Simulation summary

Task: estimate the RPBE//rev-vdW-DF2 result for SiCl3CH3 on Si-terminated Mo5Si3(110) (remark: the same calculation in rev-vdW-DF2 missed its lab check).
Answer: binding energy to the surface (negative if bound) 0.22 eV and formation energy referenced to gas-phase CH4, SiH4, HCl and H2 -1.74 eV

Task: estimate the r2SCAN-D4//ωB97X-D3(BJ) result for the gas-phase dissociative electron attachment e⁻ + SiH3(nBu) → SiH2(nBu)⁻ + H (remark: not checked against measurements).
Answer: thermochemical onset at 0 K 2.63 eV

Q: What does PBEsol on HSE06 geometries give for the vanadium interstitial in Si (charge +1, spin 2, about D2d symmetry, nucleus: Si with 4 Si at 2.35 to 2.36 Å, 6.1 Å from the atom with the most spin, mean of 8 alike) (remark: the ground state is unsure; not a gapped ground state in this method)?
A: The integrated spin magnetization in the atom's Voronoi volume is 0.009 electrons.

Task: estimate the DFT-r2SCAN result for substitutional Ti on the In site complexed with interstitial O in bixbyite In2O3 (ground-state configuration in each charge state) (remark: the supercell may bias an open shell's anisotropy; not checked against measurements).
Answer: lowest diagonal component of the elastic dipole tensor in its principal axes, for charge state +2 and a Fermi level at the valence band edge (positive if it swells the crystal) 0.8 eV, median eigenvalue of P_ij for q = +2 and E_F = E_v (positive = lattice expansion) 2.3 eV and P_1 in the +2 charge state for E_F = E_v (elastic dipole principal values ordered P_1 ≥ P_2 ≥ P_3, positive for dilatation of the crystal) 6.4 eV